Simulation summary

compound; symmetry; system; theory; remark; result
Sr2HfIrO6; C2/m; -; r2SCAN; -; "a 9.819 Å; b-axis lattice constant 5.661 Å; unit cell dimension c 5.720 Å"
Y₂Rh₂Zn intermetallic; C2/c; (010) slab, film thickness 5.3 Å; WC; doubtful: it includes the strain energy of another functional's geometry; surface energy 1.63 J/m^2
CaPd₄Ga₂Al intermetallic; R-3m; (10-10) slab, film thickness 6.2 Å; r2SCAN; -; work function φ 3.92 eV
Y4Hf2ZrO12; P1; -; PBEsol; -; mean atomic volume 12.9 Å³/atom
NbCrP (niobium chromium phosphide); P-62m; (10-10) slab, film thickness 22.1 Å; PBEsol; -; work function φ 4.09 eV
FrZnI3; Cmc21; -; PBEsol; -; calculated minimum direct energy gap 2.926 eV
Ta₄MoCr intermetallic; P4/mmm; neutral Mo-site vacancy, 24-site supercell, all Δμ = 0 relative to the elemental phases; OFR2; doubtful: it includes the strain energy of another functional's geometry; formation enthalpy 2.86 eV
ScGa₃Al₃N₇ (scandium gallium aluminum nitride); Cm; S on the N site (site 3 of 7), 1 out of 21; DD-r²SCANH; -; "calculated maximum bandgap in the neighbourhood of the Fermi energy 2.735 eV; calculated energy gap between occupied and unoccupied states 1.504 eV; total spin moment per cell 1 μ_B; maximum atom-resolved spin moment 0.087 μ_B"
ScZnGaAl intermetallic; Pmmm; Ti on the Sc site, 1 out of 8; HSE06; -; density of electronic states g(E) within roughly 0.4 eV on either side of the Fermi level 0.254 states/eV per atom
W₃Se₂Te₄; P-6m2; Sb on the Se site, 1 out of 8; HSE06; doubtful: it includes the strain energy of another functional's geometry; energy of substitution 2.02 eV
Hf₂PtGe₂ (hafnium platinum germanide); C2/m; (010) slab, film thickness 6.1 Å; HSE06; doubtful: it includes the strain energy of another functional's geometry; surface energy 1.98 J/m^2
NbNi₃ intermetallic; P6₃/mmc; -; PET-OMat-S (machine-learned potential); -; "elastic stiffness constant C44 68.48 GPa; Poisson's ratio from the Hill-averaged bulk and shear moduli 0.329; vL (polycrystal) 5.995 km/s; transverse wave speed cT in a polycrystalline solid 3.030 km/s; Debye temperature from elastic constants 437.4 K"
Y4CuIn; P21/m; (010) surface, 10.4 Å film; N12; doubtful: it includes the strain energy of another functional's geometry; surface energy 1.29 J/m^2
Bi₂AsS; R-3m; (11-20) slab, film thickness 6.0 Å; HSE12s+SOC; -; work function φ 4.49 eV
Mg₆Rh₂Pd intermetallic; P-3m1; Sn on the Mg site (next to 3 Mg, 1 Pd and 3 Rh), 1 out of 24; HSE06; -; density of electronic states g(E) within roughly 0.4 eV on either side of the Fermi level 0.278 states/eV per atom
Cs2SCl4Br2; I4/mmm; (100) surface, 11.1 Å film; HSE06; -; ionization potential 6.80 eV